phonons at Γ and the response to a field (r2SCAN) gives Ag2CdGeTe4 [I-4] an εs (AMSET input) of 14.2 and an effective energy of the polar optical phonons of 16 meV.